{"compound": "Si5C", "space_group": "I-4m2", "method": "GFN1-xTB (tight binding)", "electronic density of states near the Fermi level (within about 0.4 eV) [states/eV per atom]": 0.131}
{"compound": "CuNbO3", "space_group": "C2/m", "system": "(100) surface, 10.2 Å film", "method": "GGA-PBE", "VBM depth below vacuum [eV]": 5.49}